r²SCAN+rVV10 predicts that Rb$_{2}$CoTe$_{2}$ (Ibam, No. 72) has an electrons per atom (filled shells, Rb 4p) of 6.0, a band centre from the valence band top (filled shells, Rb 4p) of -11.28 eV, an electrons per atom (filled shells, Co 3d) of 7.6, a band centre from the valence band top (filled shells, Co 3d) of -2.12 eV, an electrons per atom (filled shells, Te 5s) of 1.8 and a band centre from the valence band top (filled shells, Te 5s) of -10.09 eV.
r²SCAN+rVV10 gives Sn$_{6}$Se$_{5}$S (C2/m, No. 12) an electrons per atom (filled shells, Sn 5s) of 1.9, a band centre from the Fermi level (filled shells, Sn 5s) of -6.40 eV, an electrons per atom (filled shells, Sn 5p) of 1.7, an electrons per atom (filled shells, Se 4p) of 4.5, a band centre from the Fermi level (filled shells, Se 4p) of -3.70 eV and an electrons per atom (filled shells, S 3p) of 4.6.
r²SCAN+rVV10 predicts that La$_{3}$As$_{2}$Te (P$\bar{3}$m1, No. 164) has an electrons per atom (filled shells, La 5d) of 2.0, an electrons per atom (filled shells, La 4f) of 0.2, a band centre from the Fermi level (filled shells, La 4f) of -2.27 eV, an electrons per atom (filled shells, As 4s) of 1.5, a band centre from the Fermi level (filled shells, As 4s) of -10.45 eV and an electrons per atom (filled shells, As 4p) of 3.8.
r²SCAN+rVV10 predicts that Rb2PdWS4 (Fddd) has an electrons per atom (filled shells, Rb 4p) of 6.0, a band centre from the valence band top (filled shells, Rb 4p) of -11.37 eV, an electrons per atom (filled shells, Pd 4d) of 9.1, a band centre from the valence band top (filled shells, Pd 4d) of -2.50 eV, an electrons per atom (filled shells, W 5d) of 4.8 and an electrons per atom (filled shells, S 3p) of 4.7.
r²SCAN gives Nb$_{5}$Pd$_{2}$ (I4/mmm, No. 139) an electrons per atom (filled shells, Nb 4d) of 4.2, a band centre from the Fermi level (filled shells, Nb 4d) of -1.91 eV, an electrons per atom (filled shells, Pd 4d) of 9.2 and a band centre from the Fermi level (filled shells, Pd 4d) of -3.54 eV.
r²SCAN gives PbLuCuS$_{3}$ (Cmcm, No. 63) an electrons per atom (filled shells, Pb 6s) of 2.0, a band centre from the valence band top (filled shells, Pb 6s) of -7.50 eV, an electrons per atom (filled shells, Pb 6p) of 1.4, an electrons per atom (filled shells, Lu 5d) of 2.0, an electrons per atom (filled shells, Lu 4f) of 14 and a band centre from the valence band top (filled shells, Lu 4f) of -4.48 eV.
r²SCAN predicts that LaPdP (P6$_{3}$/mmc, No. 194) has an electrons per atom (filled shells, P 3p) of 3.8 and a band centre from the Fermi level (filled shells, P 3p) of -3.42 eV.
r²SCAN+rVV10 predicts that Ba$_{5}$Cu$_{2}$S$_{6}$ (Pbam, No. 55) has an electrons per atom (filled shells, Ba 5p) of 6.0, a band centre from the valence band top (filled shells, Ba 5p) of -13.15 eV, an electrons per atom (filled shells, Cu 3d) of 9.8, a band centre from the valence band top (filled shells, Cu 3d) of -1.89 eV, an electrons per atom (filled shells, S 3p) of 5.4 and a band centre from the valence band top (filled shells, S 3p) of -2.59 eV.
r²SCAN gives BaCu$_{2}$F$_{8}$ (I422, No. 97) an electrons per atom (filled shells, Ba 5p) of 5.9, a band centre from the valence band top (filled shells, Ba 5p) of -8.79 eV, an electrons per atom (filled shells, Cu 3d) of 8.8, a band centre from the valence band top (filled shells, Cu 3d) of -2.06 eV, an electrons per atom (filled shells, F 2p) of 5.6 and a band centre from the valence band top (filled shells, F 2p) of -1.98 eV.
r²SCAN gives Ag$_{2}$Au$_{3}$Zn$_{8}$ (C2/m, No. 12) an electrons per atom (filled shells, Ag 4d) of 9.8, a band centre from the Fermi level (filled shells, Ag 4d) of -5.60 eV, an electrons per atom (filled shells, Au 5d) of 9.8, a band centre from the Fermi level (filled shells, Au 5d) of -5.13 eV, an electrons per atom (filled shells, Zn 3d) of 10 and a band centre from the Fermi level (filled shells, Zn 3d) of -7.83 eV.
r²SCAN predicts that MgIn6Ga2 (Immm) has an electrons per atom (filled shells, In 5s) of 1.2, a band centre from the Fermi level (filled shells, In 5s) of -4.98 eV, an electrons per atom (filled shells, In 5p) of 1.9, a band centre from the Fermi level (filled shells, In 5p) of -3.33 eV, an electrons per atom (filled shells, Ga 4s) of 1.3 and a band centre from the Fermi level (filled shells, Ga 4s) of -5.47 eV.
r²SCAN gives Pd$_{5}$Zn$_{3}$ (Cmmm, No. 65) an electrons per atom (filled shells, Pd 4d) of 9.5, a band centre from the Fermi level (filled shells, Pd 4d) of -2.74 eV, an electrons per atom (filled shells, Zn 3d) of 10 and a band centre from the Fermi level (filled shells, Zn 3d) of -7.12 eV.
r²SCAN+U gives Ca$_{2}$LaFe$_{3}$O$_{8}$ (Pmc2$_{1}$, No. 26) an electrons per atom (filled shells, La 5d) of 1.2, a band centre from the valence band top (filled shells, La 5d) of -3.04 eV, an electrons per atom (filled shells, La 4f) of 0.2, a band centre from the valence band top (filled shells, La 4f) of -2.18 eV, an electrons per atom (filled shells, Fe 3d) of 5.7 and a band centre from the valence band top (filled shells, Fe 3d) of -5.60 eV.
r²SCAN predicts that BaPdAuGaSn (P4/nmm, No. 129) has an electrons per atom (filled shells, Sn 5p) of 2.9 and a band centre from the Fermi level (filled shells, Sn 5p) of -2.91 eV.
r²SCAN+rVV10 predicts that Tl$_{3}$InS$_{3}$ (P2$_{1}$/m, No. 11) has an electrons per atom (filled shells, S 3p) of 4.6 and a band centre from the valence band top (filled shells, S 3p) of -2.25 eV.
r²SCAN gives Zr$_{3}$CoSi$_{3}$ (C2/m, No. 12) an electrons per atom (filled shells, Zr 4d) of 3.2, a band centre from the Fermi level (filled shells, Zr 4d) of -2.29 eV, an electrons per atom (filled shells, Co 3d) of 7.9, a band centre from the Fermi level (filled shells, Co 3d) of -2.23 eV, an electrons per atom (filled shells, Si 3p) of 3.0 and a band centre from the Fermi level (filled shells, Si 3p) of -3.57 eV.